- free-standing (001) slab of polar orthorhombic (Pca21) ZrO₂ with 2 cation layers, [001] polar axis, two-sided H₂O adsorption, 2 per side per 27 Å² cell, sides defined by the as-cut polarization: r2SCAN+rVV10 (remark: not checked against measurements; the film left that phase as it relaxed, and what it became depends on the search) average bond length of 3-fold coordinated O at the positive polar surface 2.10 Å, average net atomic charge (Bader) of oxygen with 3 cation neighbors at the polarization's positive face -1.31 e, mean length of the bonds from OH to its 2 coordinating metal ions at the positive polar termination 2.21 Å, mean Bader charge on OH bonded to 2 cations at the positive polar face -0.70 e
- freestanding HfO₂ membrane with (-111) faces and 5 cation layers, derived from the monoclinic P21/c polymorph, each surface carrying 3 added H₂O per 44 Å²: r2SCAN+rVV10 (remark: not checked against measurements) ⟨M–O⟩ bond length of 3-coordinated surface O atoms 2.11 Å, average Bader charge on surface O atoms bonded to 3 cations -1.31 e, ⟨M–O⟩ bond length of 4-coordinated surface O atoms 2.17 Å, average Bader charge on surface O atoms bonded to 4 cations -1.35 e, average bond length of surface OH bonded to 1 metal atom 2.19 Å, mean Bader charge of surface μ_1-OH -0.70 e
- unsupported (101) nanosheet comprising 8 cationic layers of t-Hf₀.₅Zr₀.₅O₂ (P42/nmc), indices defined for lattice constants 3.6, 3.6, 5.2 Å, hafnium and zirconium occupying alternate planes, nothing adsorbed: r2SCAN+rVV10 (remark: not checked against measurements) ⟨M–O⟩ bond length of 3-coordinated surface O atoms 2.23 Å, average Bader charge on surface O atoms bonded to 3 cations -1.34 e, ⟨M–O⟩ bond length of 4-coordinated surface O atoms 2.20 Å, average Bader charge on surface O atoms bonded to 4 cations -1.33 e